We ran r2SCAN on Co2PdIn2 in I4/mmm, tetragonal and found that its crystallographic density Dx is 9.07 g/cm³, its energy relative to the most stable decomposition products is 279 meV atom⁻¹, its crystal binding energy relative to isolated atoms is 3.68 eV atom⁻¹ and its Fermi-level density of states is 0.47 per eV per atom.